Computed values

r²SCAN-L gives tetragonal SiW2 (I4/mcm) a ΔEf of -0.08 eV atom⁻¹.
Experiment gives BaSi2 (Pnma) a formation enthalpy of -36.6 kcal/mol (298 K). DFT (r2SCAN) predicts that hexagonal BaSi2 (P6_3mc) has a ΔEf of -0.36 eV atom⁻¹.
vdW-DF3-opt1 gives triclinic GaHgI4 (P-1) a ΔEf of -0.70 eV atom⁻¹.
DFT (r2SCAN) gives orthorhombic HfNiSi2 (Pmn2_1) a ΔEf of -0.57 eV atom⁻¹.
rSCAN gives BaGeTe2 (R-3m) (remark: doubtful: it includes the strain energy of another functional's geometry) a ΔEf of -0.90 eV atom⁻¹.
r²SCAN+SOC predicts that tetragonal AgPtTi4 (P4/mmm) has a ΔEf of -0.39 eV atom⁻¹.
HSE06+D3(BJ) predicts that tetragonal SSe3Ta4Zr4 (I4mm) has a ΔEf of -1.06 eV atom⁻¹.
r²SCAN+rVV10 gives stannite Cu2ZnGeSe4 (I-42m) (remark: doubtful: it includes the strain energy of another functional's geometry) a ΔEf of -0.42 eV atom⁻¹.